Computed values

GGA-PBE gives Y7As3 [P63mc] a highest magnetic moment on any atom of 0.05 μB, a Js of 0.02 T and an absolute value of the spin polarization at EF of 11 %.
r²SCAN+rVV10 gives NbMo₃Co₃ [P6̄m2] a highest magnetic moment on any atom of 1.47 μB, a Js of 0.22 T, an absolute value of the spin polarization at EF of 7 % and a ferromagnetic stabilization energy relative to the lowest competing magnetic order of -30.8 meV per magnetic atom.
r²SCAN gives Li₂Cu₂O₃ [C2/m] a highest magnetic moment on any atom of 0.58 μB, a Js of 0.00 T and a ferromagnetic stabilization energy relative to the lowest competing magnetic order of -125 meV per magnetic atom.
r²SCAN+U gives Cs₂FeTiO₄ [C2] (remark: the magnetic order is undecided) a highest magnetic moment on any atom of 3.29 μB, a Js of 0.26 T and a ferromagnetic stabilization energy relative to the lowest competing magnetic order of -0.1 meV per magnetic atom.
r²SCAN+U gives Cr₂VWO₈ [C2/m] a highest magnetic moment on any atom of 2.39 μB, a Js of 0.66 T and a ferromagnetic stabilization energy relative to the lowest competing magnetic order of 4 meV per magnetic atom.
r²SCAN gives CeIrB [P2₁2₁2₁] a highest magnetic moment on any atom of 0.60 μB and an absolute value of the spin polarization at EF of 38 %.
GGA-PBE gives FePBr8 [F-43m] a highest magnetic moment on any atom of 3.62 μB, a Js of 0.00 T and a ferromagnetic stabilization energy relative to the lowest competing magnetic order of -4 meV per magnetic atom.
r²SCAN+U gives BaY₂NiO₅ [Immm] a highest magnetic moment on any atom of 1.61 μB, a Js of 0.00 T and a ferromagnetic stabilization energy relative to the lowest competing magnetic order of -57 meV per magnetic atom.